Simulation summary

Within ωB97X-D3(BJ), the product complex of the gas-phase protolysis Nb(N(CH3)2)5 + H2O2 → Nb(N(CH3)2)4(OOH) + HN(CH3)2 (singlet) is found to have a Nb–N separation for the bond that undergoes scission in the reaction of 3.92 Å, a niobium-nitrogen bond order from Mayer analysis for the bond that the reaction breaks of 0.02, a H–O separation for the bond that undergoes scission in the reaction of 2.93 Å, a hydrogen-oxygen bond order from Mayer analysis for the bond that the reaction breaks of 0.00, a Nb-O internuclear distance for the bond formed in going from reactants to products of 1.97 Å and a Mayer bond index of the Nb-O bond that the reaction creates of 1.21.